{"compound": "HfRuC", "space_group": "P-62m", "method": "DFT-r2SCAN", "principal EFG component Vzz at the Hf site [×10²¹ V/m²]": -4.97, "electric field gradient asymmetry η at the hafnium nucleus": 0.61, "Hf quadrupolar coupling magnitude [MHz]": 405, "maximum hafnium nuclear quadrupole resonance (NQR) frequency [MHz]": 83.4, "principal EFG component Vzz at the Ru site [×10²¹ V/m²]": 0.75, "electric field gradient asymmetry η at the ruthenium nucleus": 0.64}
{"compound": "Tl8USe6", "space_group": "R-3", "method": "r²SCAN+rVV10", "principal EFG component Vzz at the Se site [×10²¹ V/m²]": 6.95, "electric field gradient asymmetry η at the selenium nucleus": 0.92}
{"compound": "RuSeS", "space_group": "Fdd2", "method": "DFT-r2SCAN", "principal EFG component Vzz at the Ru site [×10²¹ V/m²]": -5.18, "electric field gradient asymmetry η at the ruthenium nucleus": 0.91, "Ru quadrupolar coupling magnitude [MHz]": 57.6, "maximum ruthenium nuclear quadrupole resonance (NQR) frequency [MHz]": 15.5, "principal EFG component Vzz at the Se site [×10²¹ V/m²]": 30.1, "electric field gradient asymmetry η at the selenium nucleus": 0.28}
{"compound": "VOI", "space_group": "Pmmn", "method": "r²SCAN+U+rVV10", "principal EFG component Vzz at the V site [×10²¹ V/m²]": 6.00, "electric field gradient asymmetry η at the vanadium nucleus": 0.65, "V quadrupolar coupling magnitude [MHz]": 7.55, "maximum vanadium nuclear quadrupole resonance (NQR) frequency [MHz]": 1.55, "principal EFG component Vzz at the O site [×10²¹ V/m²]": 1.59, "electric field gradient asymmetry η at the oxygen nucleus": 0.59}
{"compound": "C11H8BrN3O3", "space_group": "P21", "method": "r²SCAN+rVV10", "principal EFG component Vzz at the Br site [×10²¹ V/m²]": 75.6, "electric field gradient asymmetry η at the bromine nucleus": 0.11, "Br quadrupolar coupling magnitude [MHz]": 564, "maximum bromine nuclear quadrupole resonance (NQR) frequency [MHz]": 283}
{"compound": "dinickel germanide (Ni2Ge)", "space_group": "P2_1/m", "method": "DFT-r2SCAN", "principal EFG component Vzz at the Ge site [×10²¹ V/m²]": -6.19, "electric field gradient asymmetry η at the germanium nucleus": 0.12, "Ge quadrupolar coupling magnitude [MHz]": 29.4, "maximum germanium nuclear quadrupole resonance (NQR) frequency [MHz]": 4.89}
{"compound": "Zr6MnSb2", "space_group": "P-62m", "method": "DFT-r2SCAN", "principal EFG component Vzz at the Mn site [×10²¹ V/m²]": 3.13, "electric field gradient asymmetry η at the manganese nucleus": 0.05, "Mn quadrupolar coupling magnitude [MHz]": 25.0, "maximum manganese nuclear quadrupole resonance (NQR) frequency [MHz]": 7.48, "principal EFG component Vzz at the Sb site [×10²¹ V/m²]": 2.25, "electric field gradient asymmetry η at the antimony nucleus": 0.04}
{"compound": "Cs2BaU2Se7", "space_group": "I4/mmm", "method": "r²SCAN+rVV10", "principal EFG component Vzz at the Cs site [×10²¹ V/m²]": 0.83, "electric field gradient asymmetry η at the cesium nucleus": 0.00, "Cs quadrupolar coupling magnitude [MHz]": 0.069, "maximum cesium nuclear quadrupole resonance (NQR) frequency [MHz]": 0.015, "principal EFG component Vzz at the Ba site [×10²¹ V/m²]": -0.49, "electric field gradient asymmetry η at the barium nucleus": 0.00}